Simulation summary

Compound  Symmetry  Case  Functional  Remark  Result
aqueous conversion of [In(C4H3O4)(OH)(H2O)4]⁺ (octahedral, singlet, ligand bound by 1 carboxyl O, protonated at carboxyl O) to [In(C4H3O4)(OH)(H2O)5]⁺ (pentagonal bipyramidal, singlet, ligand bound by 1 carboxyl O, protonated at carboxyl O)  -  balanced by liquid water; ligand, in any protonation state: maleate  PBE0-D3(BJ)/SMD//B3LYP-D4 with no outer waters  not checked against measurements  Gibbs energy change under standard-state conditions at 25 °C 19.1 kJ/mol
InGaZnO4  P2/m  Zn on Ga's site, with its cations ordered, net spin 2 μB at charge +1 and 1 μB at charge 0, in a metastable form at charge +1  HSE06  from an extrapolated curve; such barriers missed their lab check, and real ones can be far lower  ΔE_b for electron capture, q = +1 (classical, from potential energy curves along the configuration coordinate) 1.57 eV; Marcus barrier height for electron trapping at the defect with charge +1 1.68 eV; classical barrier for hole capture at charge state 0 (configuration-coordinate diagram) 0.15 eV; hole capture barrier from Marcus theory (initial charge state 0) 0.17 eV
HF(ads) on diamond(111) with one C–H bond per topmost C atom  -  intact molecule, surface coverage 1.14 nm^-2  CCSD(T)-corrected RPA+rSE//r2SCAN+rVV10  not checked against measurements  adsorption energy E_ads (negative = exothermic) -0.07 eV
a (110) superlattice of rock-salt MgO and BeO  -  3 and 1 cation planes in turn, stress-free, space group Pm, pseudocubic axes a ≤ b, single domain at 0 K and fixed strain  PBEsol  not checked against measurements; r2SCAN+rVV10 misses the rise in permittivity seen in real (Be,Mg)O films  smallest principal static dielectric constant ε_s,min 8.48; middle eigenvalue of the static dielectric tensor 9.06; largest principal static dielectric constant 11.1
subsurface interstitial O under the Al-terminated γ-TiAl(110) surface  -  indices of the four-atom cell, the most weakly bound atom of an adsorbed layer of 4.4 O atoms/nm² (3 per cell), with the others left on the surface, most stable site up to 2.15 Å deep  rev-vdW-DF2  -  O local vibrational mode (LVM) frequency, lowest of three, host frozen 426 cm^-1; second lowest of the three O normal-mode frequencies in a rigid host 452 cm^-1; highest of the three O normal-mode frequencies in a rigid host 494 cm^-1
sapphire (Al₂O₃)  -  fluorine–hydrogen complex (F(O)–Hᵢ), charge -1, spin 1/2, about C1 symmetry, nucleus: Al with 1 F at 1.82 Å and 5 O at 1.91 to 2.06 Å, 2.66 Å from the atom with the most spin  PBEsol on HSE06 geometries  this charge is never the stable one  ²⁷Al C_Q 3.22 MHz; atomic spin population (Voronoi partitioning) 0.136 electrons
vacant O site near the interface of SiO₂ on both polar faces of GaN  -  GaN(0001)/a-SiO₂, Ga face, interface 1, 4.4 Å into a-SiO₂, site coordinated by 2 Si, Fermi energy at the GaN valence-band edge, vs. O₂ molecules  HISS  one site in one model; the defect moves or rebonds away from this site; not converged with the cell's size; not checked against measurements  ΔH_f (q = +2) -2.36 eV
isolated neutral Li–W atom pair  -  pair energy minus the sum of the isolated-atom energies, lowest state found  scalar-relativistic Hartree-Fock  not checked against measurements; lacks spin-orbit coupling, which matters here  V(r = 2.2 Å) 0.528 eV
Si(100)-(2×1), with one Cl on each dimer atom  -  etch step (*O)(*Si)(*SiCl)SiCl + HCl(g) → (*O)(*SiCl)SiCl2 + *SiH (HCl breaking the Si-Si back bond; O inserted in one of its back bonds), 1.18 nm² cell  r2SCAN+rVV10  not checked against measurements  reactant adsorption energy (negative if bound) -0.16 eV; ΔE_rxn from isolated reactants to product -0.62 eV
isolated Cl₂ molecule on defect-free, free-standing hexagonal bilayer SiO₂  -  in its well within the opening  r2SCAN+rVV10  -  COM–sheet midplane separation 0.00 Å; acute angle between the molecule's axis and the sheet's normal 0 degrees; q_Bader(molecule) -0.01 e; shortest Cl(molecule)–O(sheet) distance 2.92 Å; shortest Cl(molecule)–Si(sheet) distance 3.12 Å; Cl-Cl bond length in the molecule 1.934 Å
Hf-alloyed BaTiO₃ perovskite with 3 Hf on the Ti sublattice per 8 formula units  -  one quasi-random cell, stress-free, space group Cm, pseudocubic axes a ≤ b ≤ c, single domain at 0 K and fixed strain  r2SCAN+rVV10 with PBEsol's Born charges and ε∞  this method missed its lab check; the cell is polar, so this may be a frozen ferroelectric's response  ΔD/(ε_0 ΔE) along a between E = ±1 MV/cm 43.7; change in a-axis polarization from 0 to 1 MV/cm for the field polarity with the smaller response 3.68 μC cm⁻²; capacitive energy density at an a-axis electric field of 1 MV/cm with the stiffer polarity 1.82 J/cm³; field-induced polarization along a at 1 MV/cm (softer sense) 3.88 μC cm⁻²; dielectric energy density under 1 MV/cm applied in the more polarizable sense along a 1.96 J/cm³
gaseous IrCp(CO)(py)  -  name: carbonyl(cyclopentadienyl)(pyridine)iridium  ωB97X-D3(BJ)  -  Hirshfeld partial charge on iridium 0.00 e; Hirshfeld charge of the cyclopentadienyl ligand -0.08 e; total Hirshfeld charge of the carbon monoxide ligand -0.16 e; Hirshfeld charge on the pyridine ligand 0.25 e